Calculated properties

Formula & Symmetry & Case & Method & Remark & Result & experiment \\
\hline
Ga2Ge2O7 & C2/m & (010) surface, 12.8 Å film & hybrid DFT (HSE06) & - & electron affinity 4.54 eV & - \\
RuCu$_{3}$Al$_{6}$ & P3m1 & neutral missing copper atom (VCu) (site 3 of 3), 30-atom cell, chemical potentials of the pure elements & PET-OMAD-S (machine-learned potential) & - & defect formation energy 1.36 eV & - \\
Mn$_{4}$GaGe$_{3}$ & R3 & neutral missing germanium atom (VGe), calculated in a cell of 32 atoms & DFT (LDA) & doubtful: the pseudopotential, basis or grid may have caused an error & net spin moment of the cell 34.66 μB; largest spin moment on one atom 2.795 μB & - \\
Ti$_{2}$CoAl & I4/mmm & neutral aluminum-on-cobalt antisite (AlCo), 32-atom cell, chemical potentials of the pure elements & DFT (PBEsol) & - & defect formation energy 0.93 eV & - \\
SrLa$_{2}$SnO$_{6}$(001) surface & P2$_{1}$/c & 12.0 Å thin film & hybrid DFT (HSE06) & - & electron affinity 2.48 eV & - \\
Zn$_{4}$Se$_{3}$Te & Pmm2 & substitutional bismuth on the tellurium site (BiTe), 1-in-4 replacement & optB86b-vdW & doubtful: it includes the strain energy of another functional's geometry & substitution energy 1.46 eV & - \\
In$_{2}$SnS & I$\bar{4}$2d & substitutional germanium on the tin site (GeSn), 1-in-8 replacement & hybrid DFT (HSE06) & - & computed widest gap near the Fermi level 0.233 eV; computed gap between filled and empty levels 0.233 eV & - \\
Rb$_{2}$SnAs$_{2}$ & Ibam & substitutional phosphorus on the arsenic site (PAs), 1-in-12 replacement & hybrid DFT (HSE06) & - & computed widest gap near the Fermi level 1.509 eV; computed gap between filled and empty levels 1.509 eV & - \\
LiTbSe2 & R-3m & (11-20) surface, 8.1 Å film & hybrid DFT (HSE06) & - & electron affinity 2.76 eV & - \\
NbRu4CuAl4 & Amm2 & (010) surface, 8.4 Å film & DFT (r2SCAN) & - & surface energy 2.24 J/m² & - \\
Co$_{4}$PtNiAl$_{2}$ & C2/m & neutral missing cobalt atom (VCo) (next to 4 Al, 4 Co, 3 Ni and 1 Pt), 32-atom cell, chemical potentials of the pure elements & DFT (LDA) & doubtful: it includes the strain energy of another functional's geometry & defect formation energy 1.46 eV & - \\
Sn2Zr3Se8 & C2/m & - & hybrid DFT (HSE06) & - & lattice constant a 14.88 Å; lattice constant b 7.766 Å; lattice constant c 6.761 Å; density 5.080 g/cm³; mean distance to the nearest neighbour 2.665 Å; β of the conventional cell 106.9 ° & - \\
Ti$_{3}$Fe$_{4}$Ga & P4/mmm & - & DFT (r2SCAN) & doubtful & density of states within about 0.4 eV of the Fermi level 0.559 states/eV per atom & - \\
Fr$_{2}$HCl(10$\bar{1}$0) surface & R$\bar{3}$m & 8.2 Å thin film & hybrid DFT (HSE06) & - & distance between the film's outermost nuclei 7.367 Å; shortest distance between two atoms 2.862 Å & - \\
SnTe$_{2}$ & Pa$\bar{3}$ & - & DFT (LDA) & doubtful: it includes the strain energy of another functional's geometry & energy of formation -0.06 eV per atom & - \\
Ba$_{5}$In$_{2}$Sn & Fmmm & substitutional silicon on the tin site (SiSn), 1-in-4 replacement & hybrid DFT (HSE06) & - & density of states within about 0.4 eV of the Fermi level 0.828 states/eV per atom & - \\
CsSrBr$_{3}$(11$\bar{2}$0) surface & R3c & 8.4 Å thin film & DFT (r2SCAN) & - & computed smallest direct gap 4.934 eV & - \\
SnCl$_{2}$ & C2/m & 2D slab, thickness 1 layer & DFT (LDA) & - & computed smallest direct gap 2.457 eV & bulk SnCl2 (Pnma): band gap = 3.9 eV \\
InBi & P4/nmm & substitutional silicon on the bismuth site (SiBi), with 6.25% silicon & AM05 & - & density of states within about 0.4 eV of the Fermi level 0.375 states/eV per atom & - \\
Sr$_{2}$LaTe$_{3}$ & P$\bar{3}$m1 & - & PET-MAD-S 1.6 (machine-learned potential) & - & shear modulus (Hill average) 16.76 GPa; Young's modulus (Hill average) 43.82 GPa; elastic constant C11 60.23 GPa; elastic constant C12 21.39 GPa; elastic constant C13 31.89 GPa; elastic constant C33 50.96 GPa & - \\
PtNiSb$_{4}$(110) surface & P2/m & 12.6 Å thin film & DFT (PBEsol) & - & density of states within about 0.2 eV of the Fermi level 0.320 states/eV per atom & - \\
UAsTe & P4/nmm & substitutional bismuth on the tellurium site (BiTe), 1-in-8 replacement & HISS & doubtful: the cells may be in different spin or electronic states, so their differences needn't come from the stated change & net spin moment of the cell 19.23 μB; largest spin moment on one atom 2.606 μB & - \\
InAl$_{2}$As$_{3}$(100) surface & Pmn2$_{1}$ & 8.2 Å thin film & MS0 & - & ionization potential 5.49 eV & - \\
PbAtI & Cm & - & r2SCAN+rVV10 & - & volume 43.5 Å³ per atom & - \\